Simulation summary

Compound & Symmetry & Case & Theory & Remark & Result \\
\hline
nitrogen vacancy near the interface of (0001)-oriented GaN with HfO$_{2}$ & - & 6.2 Å into GaN from interface 2, N-face GaN (000-1) / HfO$_{2}$, 4-fold Ga coordination & HSE & one site in one model & net spin moment (charge state +3) 0.00 μB; shortest distance across the vacancy, Ga-Ga (charge state +3) 3.86 Å \\
CuAl$_{2}$ intermetallic & I4/mcm & Sb substitutional on Cu & r²SCAN & not checked against measurements & solution energy (against bulk Sb and bulk Cu) 2.57 eV \\
Y-doped polar orthorhombic Hf$_{0.25}$Zr$_{0.75}$O$_{2}$ (Pca2₁) with Y on 6.25% of cation sites and charge-compensating vacancies on 1.56% of O sites & - & zero stress, one Zr$_{23}$Hf$_{7}$Y$_{2}$O$_{63}$ special quasirandom structure (SQS) & r2SCAN+rVV10 & - & density 6.906 g/cm³; effective polar phonon frequency 301 cm-1 \\
rutile SnO2 & P42/mnm & N on O's site next to N on O's site, charge 0, spin 1, about C2h symmetry, nucleus: Sn with 5 O at 2.03 to 2.08 Å and 1 N at 2.10 Å, 2.1 Å from the atom with the most spin, mean of 2 alike & DD-PBE0 on HSE06 geometries & - & net spin on the atom (in its Voronoi cell) -0.005 electrons \\
Ca-doped, O-deficient Pca2_1 HfO$_{2}$ with Ca on 3.12% of cation sites and O vacancies on 1.56% (charge-compensating) plus 3.12% (uncompensated) of the O sites & - & zero stress, one Hf$_{31}$CaO$_{61}$ special quasirandom structure (SQS) & r2SCAN+rVV10 & - & mean Born effective charge of Ca 2.72 e; mean Born effective charge of Hf 5.08 e; mean Born effective charge of O -2.63 e \\
otherwise H-covered Al$_{0.5}$Ga$_{0.5}$N(0001) surface & - & reaction CH3* + H* → CH4(g) (recombinative desorption) at two neighbouring top atoms (Ga-CH3 and Ga-H), θ(H) = 3/4 of atop sites, 1.02 nm² surface cell & r2SCAN+rVV10 & one random arrangement of the alloy & change in the cell's outward dipole (at the transition state, from the surface before the step) 0.20 e Å; change in the cell's outward dipole (after the step, with any gaseous product gone, from the surface before the step) -0.03 e Å \\
SiH(CH$_{3}$)$_{3}$* → SiH(CH$_{3}$)$_{2}$* + CH$_{3}$* on Ru(0001) precovered with 9.8 O atoms/nm² & - & A = 1.02 nm² & optB88-vdW//rev-vdW-DF2 & the same calculation in rev-vdW-DF2 missed its lab check on clean surfaces' barriers; the barrier may be too high, as the path starts above the reactants' lowest state; the layer rearranges into a higher form than its reference, and a lower one may exist; any barrier to entering the layer is left out; DFT didn't follow the whole path & energy of the transition state relative to the gas-phase reactant 0.25 eV \\
bare Cu(100) & - & ordered monolayer of the alcohol C12H26O (R-OH → RO* + ½ H2, R = dodecyl), 4.51 molecules per nm², 2 per cell & BEEF-vdW on rev-vdW-DF2 geometries & this kind of calculation missed its lab check; such changes were mostly too negative & change in work function on coating -0.98 eV \\